orthorhombic Pb3ZnSe2Te2 (space group Pmm2) by r2SCAN meta-GGA → Debye characteristic temperature from elastic data 164.3 K